CaF2-type nickel disilicide, +3.6% biaxial strain in the (111) plane, other dimensions held | HSE06 | calculated electronic band gap: 0.00 eV
YScIn2N4 [No. 119], +3% biaxial strain in the (001) plane | MS0 | calculated electronic band gap: 1.39 eV
Fe2PdPtNi4B4 [No. 38] | r2SCAN+rVV10 | calculated electronic band gap: 0.00 eV
Hg2Cd4TeSSe4 [No. 8] | PBEsol | calculated electronic band gap: 0.00 eV
CsK2ScP2O8 [No. 164], +1.2% uniaxial strain along [11-20] | HSEsol | calculated electronic band gap: 6.14 eV
Mo2Sn3Pb [No. 42] | HSEsol | calculated electronic band gap: 0.00 eV
NaZn2GaO4 [No. 121], +1% biaxial strain in the (110) plane | HSE06 | calculated electronic band gap: 3.32 eV
MgYAlGe2 [No. 156] | WC | calculated electronic band gap: 0.00 eV
vacancy-ordered double perovskite cesium hafnium bromide [No. 225], started as I4/m | r2SCANh | calculated electronic band gap: 4.36 eV
ordered Mg0.4Zn0.6Se [No. 160], on the lattice of Mg2Zn3S5 | revM06 | calculated electronic band gap: 5.02 eV
silane [No. 15], at 8 GPa | HSE06 | calculated electronic band gap: 5.00 eV
WRe2O8 [No. 164] | HSE06 | calculated electronic band gap: 0.00 eV
Na2Ga2O2SSe [No. 6], +1% biaxial strain in the (001) plane | evGW0@r2SCAN | calculated electronic band gap: 4.52 eV
ScRh3B2 [P6/mmm], +4.5% shear strain between [0001] and [1-100] | r2SCAN | calculated electronic band gap: 0.00 eV
La3Y3Bi3Te2Se [No. 8], at 3 GPa | LDA | calculated electronic band gap: 0.00 eV
VIr2Zn [No. 123], -1% biaxial strain in the (001) plane | vdW-DF-C09 | calculated electronic band gap: 0.00 eV